| Formula | Symmetry | Functional | Formation energy referenced to the I4/mcm phases of NaO3 and RbO3 [meV per atom] |
|---|---|---|---|
| ordered Rb0.25Na0.75O3 | I-42m, tetragonal | DFT (PBE) | 5.977 |